First-principles data

With HSEsol, we obtain for CsRbPdS₂ (Imm2) a calculated band gap of 2.2 eV. Calculations on InSbS (P21/m) (on the lattice of InAsS) with DFT (r2SCAN) yield a mean distance to the nearest neighbour of 2.592 Å and a mean distance from the Sb site to its 3 nearest neighbours of 2.775 Å.